Crystal, Case, Functional, Remark, Surface-normal component of the infrared intensity per cell [km/mol]
α-cristobalite SiO2(101) with 4.9 single silanols per nm², "band of the bend of OH bonded to Hf and Si (mixed with the Si-O stretch of O bonded to Hf and Si; 2 modes per cell) at the reacting site after the step O-HfCl3* + MeNH2 → O-HfCl2(NHMe)* + HCl (earlier: HfCl4 binds at O-H and loses Cl as HCl), 1.6 nm² cell", DFT (PBEsol), not checked against measurements; another conformer than in r2SCAN+rVV10; the product may have lower forms, 450
OH–Si(111) with one OH on every atop site, "band of the torsion of OH bonded to Si (2 modes per cell) at the reacting site before the step O-H* + MoO2Cl2 → O-MoO2Cl* + HCl, 1.2 nm² per periodic cell", DFT (PBEsol), "not checked against measurements; an idealized termination; less sure, as it couples to atoms that were held", 0.1
"hydroxylated monoclinic HfO2(-111), with 2.3 terminal OH and 2.3 bridging OH per nm²", "band of the bend of OH bonded to Hf (one mode per cell) at the reacting site before the step O-H* + SiCl4 → O-SiCl3* + HCl, 1.3 nm² cell", rev-vdW-DF2, not checked against measurements, 21